crystal & space group & theory & result \\
\hline
BaPb2TeO6 & C2/m & r2SCANh & calculated least direct gap 3.96 eV; density 7.67 g/cm³ \\
Hg5Ga2Ge2Se11 & P1 & r²SCAN & density 6.35 g/cm³; energy above competing phases 38 meV/atom; cohesive energy 2.53 eV/atom \\